Calculated properties

Sb₃AlNAs₃ (space group Cm), +3% biaxial strain in the (001) plane by SOGGA (remark: without LO-TO splitting) => maximum zone-center phonon frequency (no LO-TO splitting) 659 cm^-1
rhombohedral graphite (C) (space group R-3m) by optB88-vdW (remark: doubtful: the k-mesh, or the interpolation on it, may be too coarse; without LO-TO splitting) => maximum zone-center phonon frequency (no LO-TO splitting) 1549 cm^-1; vs expt.: C (diamond, Fd-3m): highest zone-centre phonon 1332 cm⁻¹ (single crystal, Raman)
InGa2NSb2 (space group Cm) by r²SCAN (remark: without LO-TO splitting) => maximum zone-center phonon frequency (no LO-TO splitting) 562 cm^-1
AgNiCaSi₂ (space group I-4m2), on the lattice of CaNiCuSi2 by HSE12s (remark: without LO-TO splitting) => maximum zone-center phonon frequency (no LO-TO splitting) 464 cm^-1
Nb5Mo3 (space group Pmm2) by PET-OMat-S (machine-learned potential) (remark: without LO-TO splitting) => maximum zone-center phonon frequency (no LO-TO splitting) 250 cm^-1
CdNaKO₂ (space group C2/m), on the lattice of RbNaCdO2 by MACE-MPA-0 (machine-learned potential) (remark: without LO-TO splitting) => maximum zone-center phonon frequency (no LO-TO splitting) 432 cm^-1
TiSi₂C₃ (space group P3m1) by HSE06 (remark: without LO-TO splitting) => maximum zone-center phonon frequency (no LO-TO splitting) 849 cm^-1
AlNbMn (space group P6₃/mmc) by SevenNet-l3i5 (machine-learned potential) (remark: without LO-TO splitting) => maximum zone-center phonon frequency (no LO-TO splitting) 380 cm^-1
AlInCd₃S₆ (space group R3m) by r2SCAN+D3(BJ) (remark: without LO-TO splitting) => maximum zone-center phonon frequency (no LO-TO splitting) 385 cm^-1
NiMnTaTi (space group F-43m), on the lattice of TiTaMnIr by PBEsol (remark: without LO-TO splitting) => maximum zone-center phonon frequency (no LO-TO splitting) 229 cm^-1
InFeMn₂ (space group F-43m) by PET-OMat-S (machine-learned potential) (remark: not the ground state; without LO-TO splitting) => maximum zone-center phonon frequency (no LO-TO splitting) 251 cm^-1
CdCaO₂ (space group R-3m) by LDA (remark: without LO-TO splitting) => maximum zone-center phonon frequency (no LO-TO splitting) 463 cm^-1
GaNiO₃ (space group P6₃/mmc), -0.5% biaxial strain in the (11-20) plane by PBEsol (remark: without LO-TO splitting) => maximum zone-center phonon frequency (no LO-TO splitting) 721 cm^-1
CuAg₂ (space group P4/nmm) by PBEsol (remark: without LO-TO splitting) => maximum zone-center phonon frequency (no LO-TO splitting) 220 cm^-1
TaTiMo2 (space group Cmmm) by PET-OMat-S (machine-learned potential) (remark: without LO-TO splitting) => maximum zone-center phonon frequency (no LO-TO splitting) 220 cm^-1
MoWTaAs₃ (space group R3) by HSE06 (remark: without LO-TO splitting) => maximum zone-center phonon frequency (no LO-TO splitting) 281 cm^-1
Hg₃As₂I₂ (space group C2/m), at 1 GPa by r2SCAN+D3(BJ) (remark: without LO-TO splitting) => maximum zone-center phonon frequency (no LO-TO splitting) 229 cm^-1
ordered C₂Si₀.₅Ge₂.₅ (space group Cm) by PET-OMat-S (machine-learned potential) (remark: without LO-TO splitting) => maximum zone-center phonon frequency (no LO-TO splitting) 964 cm^-1
AcNaTe₂ (space group P6₃/mmc) by PBEsol (remark: without LO-TO splitting) => maximum zone-center phonon frequency (no LO-TO splitting) 151 cm^-1
MoPt3Al2 (space group P4/mmm) by r²SCAN (remark: without LO-TO splitting) => maximum zone-center phonon frequency (no LO-TO splitting) 356 cm^-1
Sr2TaNbO7 (space group Cm), -3% biaxial strain in the (001) plane by r²SCAN (remark: without LO-TO splitting) => maximum zone-center phonon frequency (no LO-TO splitting) 892 cm^-1
BaRbSb (space group P6₃/mmc) by GAM (remark: without LO-TO splitting) => maximum zone-center phonon frequency (no LO-TO splitting) 89 cm^-1
Zn₃Ir₃Mg₂ (space group Amm2) by PET-MAD-S 1.6 (machine-learned potential) (remark: without LO-TO splitting) => maximum zone-center phonon frequency (no LO-TO splitting) 363 cm^-1
Sc2CS (space group R3m), +2% biaxial strain in the (0001) plane by r²SCAN (remark: without LO-TO splitting) => maximum zone-center phonon frequency (no LO-TO splitting) 527 cm^-1
InOsOCl₄ (space group C2/m) by r2SCAN+rVV10 (remark: without LO-TO splitting) => maximum zone-center phonon frequency (no LO-TO splitting) 844 cm^-1
Ti3ZnC (space group Pm-3m) by SG4 (remark: without LO-TO splitting) => maximum zone-center phonon frequency (no LO-TO splitting) 727 cm^-1
cubic perovskite strontium metasilicate, at 5 GPa by r²SCAN (remark: without LO-TO splitting) => maximum zone-center phonon frequency (no LO-TO splitting) 661 cm^-1
SiSeS (space group P2/m) by LDA (remark: without LO-TO splitting) => maximum zone-center phonon frequency (no LO-TO splitting) 532 cm^-1
CoAlCu (space group I4mm) by r²SCAN (remark: without LO-TO splitting) => maximum zone-center phonon frequency (no LO-TO splitting) 334 cm^-1
NbHfSi₂C₄ (space group P3m1), -2.25% biaxial strain in the (0001) plane by MACE-MPA-0 (machine-learned potential) (remark: without LO-TO splitting) => maximum zone-center phonon frequency (no LO-TO splitting) 690 cm^-1
Ni₂ScSi₂ (space group I4/mmm) by PBEsol (remark: without LO-TO splitting) => maximum zone-center phonon frequency (no LO-TO splitting) 475 cm^-1
Cu₂AgPS₄ (space group Pmn2₁), +0.8% biaxial strain in the (001) plane by PBEsol (remark: without LO-TO splitting) => maximum zone-center phonon frequency (no LO-TO splitting) 487 cm^-1